calcium hafnium oxide Ca2Hf7O16 in R-3 by DFT-HSE06 -> calculated band gap 5.98 eV
Zr8Ge7MoO32 in I-4 by DFT-HSE06 -> calculated band gap 2.87 eV
strontium magnesium tantalum nitride SrMg15Ta8N24 in P1 by r2SCANh -> calculated band gap 4.08 eV
LaAsO3 in P2_1/m by DFT-HSE06 -> calculated band gap 3.98 eV